First-principles data

According to r²SCAN, Nb3MoN4 (space group P-6m2, hexagonal) (biaxially strained by +1.5% in the (0001) plane, cell otherwise fixed) has a ⟨d_NN⟩ of 2.212 angstrom, a shortest bond length from Mo to its first coordination sphere of 2.193 angstrom and a largest Mo–ligand distance in the first coordination shell of 2.193 angstrom. According to LAK, ferroelectric lithium tantalate (applied [0001]–[11-20] shear of +1.12%) has an electron effective mass m* of 1.01 m_0. At the DFT-LDA level, ordered IrNiGe0.5Si0.5 (space group P4mm, tetragonal) shows a near-Fermi-level density of states (DOS, window half-width ≈ 0.2 eV) of 0.846 states/eV per atom. According to rMS-RPBEl, TiW2S2Se4 (space group P3m1, trigonal) (remark: doubtful: it includes the strain energy of another functional's geometry) has a ΔE_f of -0.7 eV per atom.